First-principles data

compound  space group  system  functional  substitutional energy [eV]
cubic CdSe  F-43m, no. 216  Hg-on-Cd substitution (HgCd), 1/16 substitution  MACE-MPA-0 (machine-learned potential)  0.85